DFT results

crystal & space group & system & theory & remark & result \\
\hline
Sn$_5$Au$_6$ & C2/c, #15 & +1.5% biaxial strain in (001), no Poisson relaxation & AM05 & - & N(E) within ~0.4 eV of E$_F$ 0.391 states/eV per atom \\
GaAg$_2$PdSc$_4$ & R-3m, #166 & - & GGA-PBEsol & - & formation energy -0.55 eV per atom \\
C$_4$H$_{12}$F$_4$O$_2$Se$_2$Sn$_2$ & P-1, #2 & - & HSE06+BSE & - & lowest direct exciton binding energy 1.558 eV; E$_X$ (lowest bright state) 3.412 eV; refractive index at 589 nm including excitonic effects 1.961 \\
InB$_3$AsSb$_3$ & Pmm2, #25 & - & GGA-PBEsol & - & volume 21.3 Å³ per atom \\
AgCNS & C2/c & +2.25% shear strain between [100] and [010] & r²SCAN & - & m$_h$* (harmonic average over directions) 1.367 m₀; strain-induced change in total energy 0.415 meV atom⁻¹; shear stress τ 0.338 GPa \\
TiPd7 & Fm-3m & at 3 GPa & GGA-PBEsol & - & volume 14.4 Å³ per atom \\
Ga$_4$B$_2$As$_5$Sb & P3m1, #156 & - & SevenNet-0 (machine-learned potential) & - & volume 20.7 Å³ per atom \\
B$_7$As$_3$Sb$_4$ & R3, #146 & -3.6% biaxial strain in (0001), no Poisson relaxation & GGA-PBEsol & doubtful: two programs disagree under PBEsol & strain-induced change in total energy 44.96 meV atom⁻¹ \\
Al$_7$Sb$_5$As$_2$ & R3m, #160 & P = 3 GPa & HSE & - & unit-cell parameter a 4.199 Å; cell length c 72.15 Å; density ρ 4.283 g cm⁻³; nearest-neighbor distance averaged over all atoms 2.546 Å; shortest Sb–X distance (X in the first shell) 2.598 Å; longest Sb–neighbour distance in the first coordination sphere 2.627 Å \\
CdSnMg$_2$Se$_4$ & C2/m, #12 & -1.5% (010) biaxial strain & AK13 & - & calculated band gap 1.07 eV \\
Co3Cu3Sb2 & Amm2 & - & GGA-PBEsol & - & density ρ 9.731 g cm⁻³; nearest-neighbor distance averaged over all atoms 2.529 Å; unit-cell parameter a 4.239 Å; b 5.381 Å; cell length c 9.142 Å; Sb-site bond length averaged over the 12 nearest neighbours 2.665 Å \\
Sr$_6$N$_2$BiP & Fm-3m, #225 & - & r²SCAN & - & density ρ 4.830 g cm⁻³; nearest-neighbor distance averaged over all atoms 2.787 Å; unit-cell parameter a 10.30 Å; P-site bond length averaged over the 12 nearest neighbours 3.640 Å \\
Eu$_2$H$_3$Cl & P-3m1, #164 & - & WC & - & magnetic moment 2.33 μB per atom \\
SnNiAu$_2$ & R3m, #160 & - & GGA-PBEsol & - & formation energy 0.00 eV per atom \\
ordered Mg$_{0.5}$Hg$_{0.25}$Zn$_{0.25}$S & P3m1, #156 & - & HSE & - & formation energy -1.05 eV per atom \\
In$_9$Cu$_3$SrBa$_2$ & Fmm2, #42 & - & HSE & - & calculated band gap 0.00 eV \\